Simulation summary

Crystal & Symmetry & System & Functional & Remark & Surface energy per unit area [J/m^2] \\
\hline
tetragonal Pd5Ni(110) slab & P4/mmm, #123 & 3.8 Å film & BEEF-vdW & doubtful: it includes the strain energy of another functional's geometry & 1.5 \\